* alpha-GaN, magnesium–boron complex (Mg_Ga–B_Ga), charge 0, spin 1/2, about C1 symmetry, nucleus: Ga with 4 N at 1.93 to 1.96 Å, 3.5 Å from the atom with the most spin: PBEsol on HSE06 geometries (remark: the isotropic part lacks core polarization) ⁶⁹Ga isotropic hyperfine coupling -16.0 MHz, dipolar hyperfine coupling T(⁶⁹Ga) (A∥ = A_iso + 2T) 0.57 MHz